Calculated properties

tetragonal Mg2GdPd in I4/mmm / HSE12s / average DOS within approximately ±0.4 eV of the Fermi level 0.452 states/eV per atom / Γ-point frequency of the computational cell's topmost phonon branch 256.1 1/cm / largest on-site spin moment 7.464 Bohr magnetons
Sc6SnGeSe4 in C2/m / HSEsol / average DOS within approximately ±0.4 eV of the Fermi level 0.342 states/eV per atom